Computed values

Zn₈S₅Se₃ [P3m1], (0001) in-plane biaxial strain of -2% / GGA-PBEsol / mean electron mass 0.14 m_e
Sn₄SSe₃ [Pm] / GLLB-SC / mean electron mass 0.19 m_e